the Mo-Pt-Co compound MoPt2Co (P4/mmm) was studied in LDA, where its formation energy from the elements equals -0.19 eV atom⁻¹.

Ga2Cs2As2O (C2/m) (applied [100]–[010] shear of +4.5%) was studied in PBEsol (remark: without LO-TO splitting), where its ω_max(Γ) equals 616 cm⁻¹.

vanadium bismuth oxide (VBiO5) (C2/c) was studied in HISS, where its calculated energy gap equals 3.18 eV.

Within PBEsol+DMFT, the Ir-Rh compound IrRh (I4_1/amd) is found to have a max. long-lived d moment (PM state) of 0.103 Bohr magnetons, a maximum short-time (τ = 0) d-shell moment of 1.291 Bohr magnetons and a quasi-particle mass in units of the bare band mass of 1.106.

ordered Cd0.2Zn0.8Se (I-4m2) was studied in optB88-vdW (remark: doubtful: it includes the strain energy of another functional's geometry), where its formation energy from the elements equals -0.68 eV atom⁻¹.

the Cr-Pd-Ni compound CrPdNi4 (F-43m) (in the unit cell of WPdNi4) was studied in PBEsol+DMFT, where its max. long-lived d moment (PM state) equals 4.052 Bohr magnetons and its maximum short-time (τ = 0) d-shell moment equals 4.188 Bohr magnetons.

Within r2SCAN, Tl3SCl (C2/m) is found to have a me* of 0.39 m_e.

HfPb2GeO8 (Cmm2) was studied in LDA, where its calculated Eg (direct) equals 0.514 eV.

InB4PAs4 (I-4) was studied in optB86b-vdW, where its me* equals 0.34 m_e.

strontium silver sulfide (SrAg2S2) (P-3m1) was studied in PBEsol, where its cell volume per atom equals 21.3 Å³ per atom.

CoPb2I6 (C2/m) was studied in M08-SO, where its net magnetization equals 0.33 Bohr magnetons per atom.

Within r2SCAN, Ni3Fe3Sb2As (P-6) (remark: not the ground state) is found to have a cell volume per atom of 14.8 Å³ per atom.

Within MACE-MPA-0+D3(BJ) (machine-learned potential), ordered MgAl0.5Ga1.5O4 (Cm) is found to have a G_Hill of 96.77 GPa, an aggregate Young's modulus Y (VRH) of 249.2 GPa, a maximum zone-centre phonon frequency ω_max of the modelled cell of 721.6 cm⁻¹, an alloy formation enthalpy from the Cmcm parent compounds MgAl2O4 and MgGa2O4 of 3.933 meV atom⁻¹, a νH of 0.287 and a polycrystalline P-wave velocity of 7.837 km/s.

Within HSE06, strontium manganese antimonide (SrMn2Sb2) (P-3m1) (+2% (0001) biaxial strain) (remark: not the ground state; doubtful: it relaxed to a cell whose proportions differ from the given one's by over 8%) is found to have a net magnetization of 2.00 Bohr magnetons per atom.

the Ba-Mg-In compound BaMgIn3 (I-4m2) was studied in PBEsol, where its mean density of states in a window of roughly ±0.2 eV centred on EF equals 0.326 states/eV per atom, its unscreened plasma energy averaged over polarisation directions equals 3.850 eV, its basal-plane Drude plasma energy ħω_p equals 4.244 eV, its ωp ∥ c equals 2.905 eV, its orientationally averaged ρλ figure of merit equals 23.62 10⁻¹⁶ Ω m² and its (ρλ)_ab equals 20.10 10⁻¹⁶ Ω m².

NiGe (P63/mmc) (on the lattice of NiSn) was studied in BEEF-vdW, where its mean density of states in a window of roughly ±0.2 eV centred on EF equals 0.678 states/eV per atom, its mean Fermi speed equals 5.628 10⁵ m/s and its largest atomic spin magnetic moment equals 0.000 Bohr magnetons.

ZrPtAg (I4mm) was studied in RPA@PBEsol (remark: doubtful: it includes the strain energy of another functional's geometry), where its formation energy from the elements equals -0.68 eV atom⁻¹.

the W-Ta compound W3Ta (R-3m) was studied in SOGGA, where its cell volume per atom equals 16.0 Å³ per atom.

Within r2SCAN, the Co-Ag-Pd compound Co8AgPd (C2/m) is found to have a net magnetization of 1.55 Bohr magnetons per atom.

Within HSE06, osmium ruthenium selenide (OsRuSe4) (P2_1/c) is found to have a calculated energy gap of 0.77 eV.

Within PET-MAD-S 1.6 (machine-learned potential), Ga3CuSb2Te2 (P-4m2) is found to have a cell volume per atom of 28.2 Å³ per atom.

Al5Sb3Se3 (Pmm2) was studied in LDA, where its calculated energy gap equals 0.55 eV.

Within HSE06, calcium palladium oxide (CaPdO3) (R-3) is found to have a me* of 3.88 m_e.

Pt2S3Te (P3m1) (-1.5% biaxial strain in the (0001) plane) was studied in r2SCAN+D3(BJ), where its lowest zone-center optical phonon frequency (negative if imaginary) equals 32.35 cm⁻¹.